DFT results

Zr2I5Cl (space group No. 38) by LDA => mean atomic volume 34.0 Å3/atom
Mg2LaSmCu4 (space group No. 187) by PBEsol => total magnetic moment per atom 0.76 μ_B/atom
YPtAlGe (space group No. 63) by vdW-DF3-opt2 (remark: doubtful: it includes the strain energy of another functional's geometry) => ΔHf -1.00 eV/atom
Sc3GeN (space group No. 221) by HSE06 => density of states within about 0.2 eV of the Fermi energy 0.463 states/eV per atom, arithmetic mean of the Voigt and Reuss shear moduli 89.69 GPa, polycrystalline Young's modulus (Hill) 217.1 GPa, C11 260.6 GPa, C12 57.04 GPa, C44 82.41 GPa